First-principles data

Compound & Space group & Theory & Result \\
\hline
SmFe4Co & P-6m2, hexagonal & r2SCAN & incompressibility 125 GPa \\
NaAu4In2 & I4/mmm, tetragonal & r2SCAN & density 12.08 g/cm^3; formation energy with respect to competing phases 57 meV atom⁻¹; E_coh per atom 3.06 eV/atom; Fermi-level density of states 0.31 per eV per atom \\